Computed values

LAK on r2SCAN geometries run on amorphous InGaZnO4, Zn atom (bonded to 4 O; 3.32 Å from the defect) at an O vacancy (charge +2; the missing O was bonded to 2 In, 1 Ga and 1 Zn; nearest metals In at 2.3 Å, Zn at 2.4 Å, In at 2.5 Å, Ga at 2.8 Å and Zn at 3.3 Å) (remark: such values missed their lab check; a learned potential made the glass; the sign means little, as η is near 1) finished: ⁶⁷Zn quadrupole coupling C_Q (eQV_zz/h) = -22.1 MHz